When the aqueous cleavage of the Ga-O bond of [Ga(OH)3-OSi(OH)3]⁻ (a cluster model of a silicate of Ga) by H2O2 (keeping its O-O bond) (explicit solvation by 3 further H2O, 1 mol dm⁻³ etchant, mechanism in which the metal first coordinates the new ligand) is calculated with ωB97M-V/SMD//B3LYP-D4 (remark: this method missed its lab check; includes the metal's uptake of water; the metal may hold too few waters; forms with a further bridge, which can be much lower, were left out), the electronic energy of the first transition structure (Ga–O formation accompanied by H transfer) measured from the reactants at infinite separation is -23.5 kJ mol⁻¹.

We ran r²SCAN on Si on Ga's site next to Zn on Ga's site in CuAu-I ordered InGaAs2 (space group P-4m2) (an ordered alloy, in its lowest form at each charge) (remark: not checked against measurements) and found that its V_rel (q = 0) is -4.8 Å³, its biaxial strain coefficient of the formation energy, (001) plane, tensile strain positive, charge state q = 0 is 16 meV/%, its formation energy change per unit tensile strain under uniaxial stress along [100] (tetragonal axes), lowest value over orientations, q = 0 is 7 meV/% and its max. dE_f/dε over orientations (uniaxial stress ∥ [100], tetragonal cell, tensile ε > 0, q = 0) is 9 meV/%.

When an O atom (bonded to 2 Ga and 1 Zn; 2.77 Å from the defect) (the lower in coupling of 2 such) at an O vacancy holding two H (charge 0; as two H on metals; the missing O was bonded to 1 Ga and 3 Zn; nearest metals Zn at 1.6 Å, Ga at 2.0 Å, Zn at 2.2 Å, Zn at 2.3 Å and Ga at 3.3 Å) in amorphous GaZnO_x (Ga/Zn = 1/5) is calculated with HSE06 on r²SCAN geometries (remark: such values missed their lab check; a learned potential made the glass), the C_Q (e²qQ/h) of ¹⁷O is 5.19 MHz.

When Ag_2 cluster on β-Si3N4(10-10) with 4.5 NH2 and 4.5 NH groups per nm² (minimum-energy configuration found, non-reacted with the surface) is calculated with HSE06+D3(BJ)//r²SCAN+rVV10 (remark: the same calculation in r2SCAN+rVV10 missed its lab check; may include a change of the surface itself), the energy gain per atom on clustering of isolated adatoms (positive if clustering is favourable) is 1.06 eV, the adatom detachment energy (one atom, final state an isolated adatom) is 2.12 eV and the Eb/n relative to isolated gas-phase atoms (positive = bound) is 1.66 eV.

We ran rev-vdW-DF2 on CHNC(CH3)NC adsorbed on RuAl(110) exposing both Al and Ru atoms and found that its net charge of the adsorbed species by Bader analysis is -1.36 e, its work function change upon adsorption at one adsorbate per 1.01 nm² is -0.52 eV and its highest harmonic wavenumber of the adsorbate is 3062 cm-1.

When the aqueous cleavage of the Si-H bond of SiH2(NH2)-H (a cluster model of hydrogen-rich nitride or polysilazane) by HF (microsolvated by 3 additional waters, etchant at 1 mol L⁻¹, second alternative to the lowest-energy path found, associative mechanism) is calculated with PBE0-D3(BJ)/SMD//B3LYP-D4 (remark: this method missed its lab check), the activation free energy at 25 °C (largest rise from the reactants or any earlier minimum) is 105.3 kJ mol⁻¹.

We ran optB88-vdW//rev-vdW-DF2 on the reaction Rh(C2H4)2(acac)* → Rh(C2H4)2* + acac* on Rh(111) precovered with 5.7 NH per nm² (1.57 nm² cell, acac: acetylacetonate) (remark: the same calculation in rev-vdW-DF2 missed its lab check on clean surfaces' barriers; the barrier may be far too high, as the path may not begin at the reactant's lowest pose) and found that its activation energy from the adsorbed reactant is 1.17 eV.

We ran r²SCAN + harmonic transition-state theory on Cl interstitial migration in TiSi2 (space group Cmcm) (kick-out path with Cl replacing lattice Si, fastest axis [001], Cl2 pressure of 1 bar, dilute limit, compound formation neglected) (remark: not checked against measurements; one hop wasn't confirmed by a DFT saddle, so a barrier may be higher; reaching this path from the most stable site may cost more) and found that its common logarithm of the permeability coefficient in atoms per metre per second at 100 °C is -75.9, its common logarithm of the permeability coefficient in atoms per metre per second at 400 °C is -34.1 and its common logarithm of the permeability coefficient in atoms per metre per second at 800 °C is -14.7.

We ran LAK on r²SCAN geometries on a Ga atom (neighbours O at 1.83, 1.85 and 1.91 Å; H at 1.59 Å; nearest metal Zn at 3.08 Å; 1.59 Å from the defect) at interstitial H (charge -1; as H on metal; nearest metals Ga at 1.6 Å, In at 2.3 Å, Zn at 2.7 Å, In at 2.8 Å and In at 3.3 Å) in amorphous In-Ga-Zn-O (In:Ga:Zn = 3:2:1) (remark: such values missed their lab check; a learned potential made the glass; usually not the lowest form at this charge) and found that its C_Q (e²qQ/h) of ⁷¹Ga is 19.5 MHz and its ηQ is 0.23.

When SiH2Cl2 adsorbed on GaN(10-10), with one OH on each top Ga and one H on each top N (coverage 1.01 per nm², intact) is calculated with rev-vdW-DF2//r²SCAN+rVV10 (remark: not checked against measurements; at best metastable, as a reacted form is lower in r2SCAN+rVV10), the adsorption energy (negative if bound) is -0.66 eV.

When Fe on Zn's site in zinc-blende ZnSe (space group F-43m) (net spin 5 μB at charge +1 and 4 μB at charge 0) is calculated with r²SCAN, the ΔQ (+1/0) is 1.57 amu^½ Å and the ΔR_max between charge states +1 and 0 is 0.05 angstrom.

When a surface O atom (bonded to 2 Hf, and to Sn of the adsorbate; accepting an H bond from O; 0.6 Å below the adsorbate-free surface's top heavy atom) beside intact adsorbed SnCl4 on monoclinic HfO2(-111) hydroxylated to 2.3 bridged and 2.3 terminal OH groups/nm² (areal coverage of 0.76 per square nanometer) is calculated with HSE06 ΔSCF on r²SCAN+rVV10 geometries (remark: its lab check passed, but had no case like this; a bond of the surface opens), the O 1s BE (vs. E_vac of the adsorbate-free surface, one-point calibration to experiment) is 535.90 eV and the O 1s BE shift from the substrate signal is 0.70 eV.

We ran ωB97M-V/C-PCM//B3LYP-D4 on H3PO4-assisted hydrolysis of the Si-O bond of Si(CF3)(OH)2-OSiH3 in water (cluster model of a low-k film or silane monolayer) (plus 3 explicit H2O, etchant conc. 1 M, proceeding associatively on a path other than the lowest found) (remark: this method missed its lab check) and found that its activation free energy at 25 °C (largest rise from the reactants or any earlier minimum) is 59.0 kJ mol⁻¹.

We ran r²SCAN on r²SCAN+rVV10 geometries on a P atom (bonded to 3 Cl, and to Ir of the surface) of intact adsorbed PCl3 on bare Ir(111) (coverage 0.98 per nm²) (remark: at best metastable, as a reacted form is lower) and found that its ground-state Bader charge of P is 1.77 e, its P Bader charge (core-hole state, incl. hole charge) is 0.74 e and its adsorbate Bader electron gain in the core-hole state (overstates charge transfer) is 1.07.

We ran r²SCAN+rVV10//rev-vdW-DF2 on the surface reaction SiFN(CH3)2(a) → N(CH3)2(a) + SiF(a) on ZrSi2(021) terminated by Si (cell with c < a < b) (remark: not checked against measurements) and found that its reaction energy with each species adsorbed separately is -0.72 eV.

When polar orthorhombic (Pca21) HfO2 with Y on 6.25% of the cation sites and Nb on 6.25% of the cation sites (clamped to the polar phase's (001) plane at +2% biaxial strain, in its own lowest orientation, one quasi-random Hf28Y2Nb2O64 cell) is calculated with HSE06 on r²SCAN+rVV10 geometries (remark: not checked against measurements), the ΔE_HOMO relative to the polar Pca2_1 film, aligned at the anions is -0.02 eV and the conduction band edge relative to that of the polar Pca21 film, with levels aligned at the anions is 0.00 eV.